First-principles data

loss of one Cl atom from adsorbed SiCl2CH3 to the Ru(0001) surface, leaving SiClCH3* and Cl* by rev-vdW-DF2 (remark: this method missed its lab check) => E_a from the adsorbed reactant 0.11 eV
NiCl2(ads) → NiCl(ads) + Cl(ads) on Si-terminated NiSi2(111) by rev-vdW-DF2 (remark: this method missed its lab check; it probably has a faster way to split) => E_a from the adsorbed reactant 0.06 eV, E_a,app (from the gas-phase reactant) -3.12 eV
surface dissociation step AlH3Cl* + * → AlH3* + Cl* on Al/Ir-terminated IrAl(110) by RPBE//rev-vdW-DF2 (remark: a bond is so stretched that an adsorbate may be little more than its pieces) => E_a from the adsorbed reactant 0.75 eV
reaction Ti(N(CH3)2)3Cp(NH)* → Ti(N(CH3)2)2Cp(NH)* + N(CH3)2* on N/Ti-terminated TiN(100) by optB88-vdW//rev-vdW-DF2 (remark: the same calculation in rev-vdW-DF2 missed its lab check) => E_a from the adsorbed reactant 0.02 eV
reaction H2* → 2 H* on Si/Ti-terminated C54-TiSi2(131) (axes a < b < c) by optB88-vdW//rev-vdW-DF2 (remark: the same calculation in rev-vdW-DF2 missed its lab check) => E_a from the adsorbed reactant 0.51 eV, E_a,app (from the gas-phase reactant) 0.13 eV
elementary step SiCl3F* → SiCl2F* + Cl* on the Si-terminated (011) surface of IrSi (axes b < a < c) by rev-vdW-DF2 (remark: this method missed its lab check) => E_a from the adsorbed reactant 0.74 eV, E_a,app (from the gas-phase reactant) 0.32 eV
reaction Mo((CH3)3CN)2(N(CH3)2)2* → Mo((CH3)3CN)2(N(CH3)2)* + N(CH3)2* on Mo(110) precovered with 24.0 B per nm², lateral cell area: 1.75 nm² by r2SCAN+rVV10//rev-vdW-DF2 (remark: the same calculation in rev-vdW-DF2 missed its lab check on clean surfaces' barriers; the search may have missed a lower arrangement of the layer) => E_a from the adsorbed reactant 0.50 eV, E_a,app (from the gas-phase reactant) -3.60 eV
the reaction SiO* → O* + Si* on W(110) by rev-vdW-DF2 (remark: this method missed its lab check) => E_a from the adsorbed reactant 0.11 eV, E_a,app (from the gas-phase reactant) -3.31 eV
BC* → B* + C* on the Rh(211) surface by optB88-vdW//rev-vdW-DF2 (remark: the same calculation in rev-vdW-DF2 missed its lab check) => E_a from the adsorbed reactant 0.56 eV
reaction cod* → cyclo[CCH2CH2CHCHCH2CH2CH]* + H* on Ir(211), cod: 1,5-cyclooctadiene by r2SCAN+rVV10//rev-vdW-DF2 (remark: the same calculation in rev-vdW-DF2 missed its lab check) => E_a from the adsorbed reactant 0.38 eV, E_a,app (from the gas-phase reactant) -3.40 eV
AlCl* → Al* + Cl* on RhAl(110) (Al/Rh termination) by rev-vdW-DF2 (remark: this method missed its lab check) => E_a from the adsorbed reactant 0.94 eV, E_a,app (from the gas-phase reactant) -2.09 eV
elementary step CHCHCC* → CCHCC* + H* on the Si-terminated (011) surface of PtSi (axes b < a < c) by RPBE//rev-vdW-DF2 => E_a from the adsorbed reactant 2.10 eV
reaction Mo((CH3)3CN)2(NH)* → Mo((CH3)3CN)2N* + H* on Mo/N-terminated β-Mo2N(001) by optB88-vdW//rev-vdW-DF2 (remark: the same calculation in rev-vdW-DF2 missed its lab check; the program warned about an electronic state) => E_a from the adsorbed reactant 1.21 eV
the reaction MoH2Cp2* → MoH2(Cp)* + (Cp)* on Si-terminated hexagonal MoSi2(10-11) by optB88-vdW//rev-vdW-DF2 (remark: the same calculation in rev-vdW-DF2 missed its lab check; DFT didn't follow the whole path) => E_a from the adsorbed reactant 1.22 eV, E_a,app (from the gas-phase reactant) -0.13 eV
elementary step Ta(CH3)4Cl* + * → Ta(CH3)3Cl* + CH3* on Al-terminated Al3Ta(110) by optB88-vdW//rev-vdW-DF2 (remark: the same calculation in rev-vdW-DF2 missed its lab check; the barrier may be too low, as DFT didn't follow the whole path) => E_a from the adsorbed reactant 0.03 eV
CH3NC(CH2)NCH3(ads) → CH3NC(CH2)NCH2(ads) + H(ads) on Si-terminated RhSi(011) (MnP type, axes b < a < c) by r2SCAN+rVV10//rev-vdW-DF2 (remark: the same calculation in rev-vdW-DF2 missed its lab check) => E_a from the adsorbed reactant 1.02 eV
surface reaction CH3OH_ads → CH3_ads + OH_ads at the Al-terminated (001) surface of θ-CuAl2 by rev-vdW-DF2 (remark: this method missed its lab check) => E_a from the adsorbed reactant 1.14 eV, E_a,app (from the gas-phase reactant) 0.34 eV
surface dissociation step CH3CC* + * → CH2CC* + H* on Ni/Si-terminated NiSi(111) by RPBE//rev-vdW-DF2 => E_a from the adsorbed reactant 0.86 eV
reaction tmeda* → CH3N(CH3)CH2CHN(CH3)CH3* + H* on Ni-terminated δ-Ni2Si(100) (axes b < a < c), tmeda: tetramethylethylenediamine by optB88-vdW//rev-vdW-DF2 (remark: the same calculation in rev-vdW-DF2 missed its lab check) => E_a from the adsorbed reactant 1.34 eV, E_a,app (from the gas-phase reactant) -1.22 eV
loss of one H atom from adsorbed Si2H6 to the Cu(111) surface, leaving SiH3SiH2* and H* by optB88-vdW//rev-vdW-DF2 (remark: the same calculation in rev-vdW-DF2 missed its lab check; an adsorbate has partly split; it probably has a faster way to split) => E_a from the adsorbed reactant 0.18 eV
reaction RuCl(CO)* → RuCl* + CO* on Ru/Si-terminated CsCl-type RuSi(110) by RPBE//rev-vdW-DF2 => E_a from the adsorbed reactant 0.98 eV
TiCl2(ads) → TiCl(ads) + Cl(ads) on Al-terminated Al3Ti(110) by rev-vdW-DF2 (remark: this method missed its lab check) => E_a from the adsorbed reactant 0.84 eV
elementary step Co(CH2CHCH)(CO)3* + * → Co(CO)3* + CH2CHCH* on Si-terminated CoSi2(111) by rev-vdW-DF2 (remark: this method missed its lab check; further bonds break past the saddle) => E_a from the adsorbed reactant 0.37 eV
splitting of surface-bound RuO into adsorbed ruthenium and oxygen atoms on Al-terminated RuAl(100) by rev-vdW-DF2 (remark: this method missed its lab check; the program warned about an electronic state) => E_a from the adsorbed reactant 0.52 eV
TaN(10-11) surface reaction Ta(NH2)I4* → Ta(NH)I4* + H* (ε phase, N-terminated slab) by r2SCAN+rVV10//rev-vdW-DF2 (remark: the same calculation in rev-vdW-DF2 missed its lab check; the barrier may be far too high, as the path may not begin at the reactant's lowest pose) => E_a from the adsorbed reactant 1.14 eV
surface reaction SiH3SiH2SiH2_ads → SiH2SiH2_ads + SiH3_ads at the Co/Si-terminated (100) surface of CoSi by optB88-vdW//rev-vdW-DF2 (remark: the same calculation in rev-vdW-DF2 missed its lab check; an adsorbate has partly split) => E_a from the adsorbed reactant 0.40 eV
the reaction W(CH2)(CH3)* → W(CH3)* + CH2* on Si-terminated tetragonal WSi2(112) by RPBE//rev-vdW-DF2 => E_a from the adsorbed reactant 1.11 eV